{"formula": "Fe1 Ni1 S4", "sg": "P2₁/c, No. 14", "xc": "the RPA on a reaction (on r2SCAN's orbitals, with some energies from r2SCAN)", "remark": "from its rivals", "RPA-calculated mean Li half-cell voltage on discharge to 0.05 V [V]": 1.99}
{"formula": "Ni5 O6", "sg": "C2/m, No. 12", "xc": "the RPA on a reaction (on r2SCAN's orbitals, with some energies from r2SCAN)", "remark": "from its rivals", "RPA-calculated mean Li half-cell voltage on discharge to 0.05 V [V]": 2.13}
{"formula": "Cr1 Ni1 S4 Ti1", "sg": "Imma, No. 74", "xc": "the RPA on a reaction (on r2SCAN's orbitals, with some energies from r2SCAN)", "remark": "from its rivals", "RPA-calculated mean Li half-cell voltage on discharge to 0.05 V [V]": 1.51}
{"formula": "Co5O8", "sg": "F-43m", "xc": "the RPA on a reaction (on r2SCAN's orbitals, with some energies from r2SCAN)", "remark": "from its rivals", "RPA-calculated mean Li half-cell voltage on discharge to 0.05 V [V]": 2.12}